formula, space group, theory, remark, heat of formation [eV per atom]
tetragonal TlFr4Br5, I4, HSE06, doubtful: it includes the strain energy of another functional's geometry, -1.70
TlSe-type thallium indium telluride, I4/mcm, PET-OMat-S (machine-learned potential), -, -0.39